monoclinic Hf2Na6O7 (space group #15), temperature: 300, mass of: Na, mass: 137.0 by Boltzmann equation in r²SCAN, with Na's mass set to 137 → share of the lattice thermal conductivity that is tunnelling between modes at 300 K by the Boltzmann equation in r2SCAN, with one element's mass changed 16.27 %, share of the heat-carrying phonons' scattering that is by four-phonon collisions at 300 K by the Boltzmann equation in r2SCAN, with one element's mass changed 7.6 %, free path beyond which half of the heat is carried at 300 K by the Boltzmann equation in r2SCAN, with one element's mass changed 25.4 nm, lattice thermal conductivity along a at 300 K by the Boltzmann equation in r2SCAN, with one element's mass changed 2.62 W/(m K), lattice thermal conductivity along b at 300 K by the Boltzmann equation in r2SCAN, with one element's mass changed 2.50 W/(m K), lattice thermal conductivity along c at 300 K by the Boltzmann equation in r2SCAN, with one element's mass changed 2.16 W/(m K)
cubic Y4GeS3 (space group #221), spin-orbit: if heavy by phonons alone in r²SCAN, at 300 K → phonon-limited resistivity at 300 K in r2SCAN, with any correction for spin-orbit coupling 25.95 μΩ cm, mean free path of electrons at 300 K in r2SCAN, with any correction for spin-orbit coupling 7.8 nm